Computed values

compound  symmetry  system  functional  remark  CBM effective mass [m0]
copper bismuth oxide CuBi3O6  P2/m, #10  -  DFT (r2SCAN)  doubtful: two programs disagree under PBEsol  4.54
Li3BrI2  Imm2  -  r²SCAN+rVV10  -  0.37
KMnSbI6  P312, #149  -  DFT (PBEsol)  doubtful  2.15
rubidium palladium hydride Rb2PdH4  I4/mmm, #139  -  TASK  doubtful  1.10
1T-calcium iodide  -  ultrathin sheet, 2 layers  DFT (LDA)  -  0.57
AlSiTe  R-3m, #166  -  EV93  -  0.47
lutetium scandium indium fluoride LuScInF7  Immm, #71  -  N12  -  5.70
Zr-Pt-Al-Bi compound Zr2Pt2AlBi  I-42d, #122  -  HISS+SOC  -  0.68
In2HfSiO7  Cm, #8  -  vdW-DF3-opt1  -  0.40
zinc cadmium tantalum nitride ZnCdTaN3  C2/m, #12  -  DFT (r2SCAN)  doubtful  0.69
cesium rubidium gold phosphide Cs3RbAu2P2  Pm, #6  -  DFT (r2SCAN)  -  0.42
Na3LiH12Si8O24  P1, #1  -  DFT (r2SCAN)  -  0.50
N2S3Cl2  P21  -  rVV10  -  1.23
Cu2SiS3  Imm2, #44  -  DFT (LDA)  doubtful: the gap is so narrow that the bands may be inverted  0.38
LaTaN2O  Fmmm, #69  -  DFT (PBEsol)  -  0.34
gallium scandium aluminum oxide Ga2ScAlO6  R3, #146  -  hybrid DFT (HSE06)  -  0.38
lead manganese bromide PbMn2Br6  C2/m, #12  ultrathin sheet, 2 layers  r²SCAN+D3(BJ)  -  1.40
ordered MgAs0.5P3.5  P1, #1  -  DFT (PBEsol)  doubtful: the gap is so narrow that the bands may be inverted  0.37
La4SSe5  Immm  -  mBEEF  -  0.56
InAl4N4Sb  I-4  -  mBEEF  -  0.20
Na3H2I  Immm, #71  -  HISS  -  0.46
LuSc3H4O4Se4  Cm, #8  -  mBJ  -  1.16
K6H4ClF  C2/m, #12  -  DFT (PBEsol)  -  0.54
SrSbO3  C2/m, #12  -  DFT (PBEsol)  -  0.34